| Compound | Symmetry | Method | Remark | Result |
|---|---|---|---|---|
| TiV2MoO6 | R3 | r2SCAN meta-GGA | - | mean combined spin moment of each Mo atom and the polarization it induces 2.34 μ_B |
| Hf5O2N5 | No. 12 | r2SCAN meta-GGA | metallic, and in good metals electrons carry most of the heat | electronic contribution to the thermal conductivity at 300 K (Wiedemann–Franz law) 15 W/m·K; Pugh's ratio B/G 1.77; longitudinal speed of sound 6.14 km/s; shear wave velocity 3.49 km/s; mean sound velocity vm 3.88 km/s; θ_Debye 510 K; glass limit of κ_lat 1.4 W/m·K |